DFT results

According to HSE06, In₂La₂Ca₂N (I4₁/amd) has an enthalpy of formation of -0.75 eV per atom.
At the r2SCAN+rVV10 level, the (100) surface of Ca2CdSb2 (Pnma) shows a specific surface energy of 0.57 J/m2.
At the r2SCAN+rVV10 level, the (010) surface of Ag2CdSiS4 (Pmn21) shows a specific surface energy of 0.35 J/m2.
According to r2SCAN+U, V₂Ca₂SrO₈ (R3̄) has a crystallographic density Dx of 3.89 g cm⁻³ and a ΔE vs. competing phases of -22 meV atom⁻¹.
At the r²SCAN level, V₅B₆ (Cmmm) shows a line resistivity at 8 nm linewidth and 300 K (square cross-section, r2SCAN with any spin-orbit coupling correction) of 21.4 uOhm cm, a τ_Drude (300 K, r2SCAN, SOC-corrected where applicable) of 22.0 fs, a Ziman resistivity ρe-ph at T = 77 K (r²SCAN plus SOC correction, if any) of 0.45 uOhm cm, a r²SCAN intraband plasma frequency with spin-orbit coupling correction, if any of 4.20 eV, a relative increase in electron-phonon resistivity with temperature at room temperature in r²SCAN (spin-orbit correction included, if any) of 0.493 % per K and a ratio of worst-direction to best-direction resistivity in r2SCAN, after any SOC correction of 1.47.
At the r²SCAN level, the (102) surface of Sc2Pt (Pnma) shows an electron work function of 3.02 eV.
At the Boltzmann equation in r2SCAN+U level, Ti₂CuO₅ (C2/c) shows a wave-like tunneling fraction of the lattice thermal conductivity at room temperature from the Boltzmann transport equation with r2SCAN+U of 15.25 % and an average phonon linewidth-to-frequency ratio at room temperature from the Boltzmann transport equation with r2SCAN+U of 2.97 %.
According to r2SCAN+rVV10, Ag₄BaSe₃ (Cmcm) has a calculated band gap of 0.42 eV.
At the DD-r2SCANH with spin-orbit coupling level, Ba2TiOF6 (Cc) shows a DD-r²SCANH direct–fundamental gap difference Eg,dir − Eg of 0.00 eV.
According to r2SCANh, Li2Nb4O11 (R-3c) has a calculated band gap of 3.95 eV.
According to r2SCAN linear response, Be₃Fe (Pm3̄m) (transition: Curie) has a linear-response mean-field estimate of the Curie point of 1222 K, a Weiss constant θ from linear-response Jij of 1222 K, a spin-wave bandwidth (linear response) of 431 meV and a Dsw (linear response) of 1009 meV Å².
According to HSE06+D3, chalcopyrite AlAgS₂ (I4̄2d) has a net magnetic moment μ of 0.00 μ_B/atom.
At the r2SCAN+rVV10 level, Zn4TeS3 (Pmn21) shows a crystallographic density Dx of 4.73 g cm⁻³, a ΔE vs. competing phases of 35 meV atom⁻¹ and an atomisation energy per atom of 3.14 eV per atom.
At the rev-vdW-DF2 level, HCl (Cmc21) shows an E_latt of 27.8 kJ mol⁻¹.
According to r²SCAN, the (001) surface of Zr4Ga5 (I4/mmm) has an electron work function of 3.84 eV.
According to r2SCAN+rVV10, La₅N₄H (C2/m) has a K0 of 99 GPa.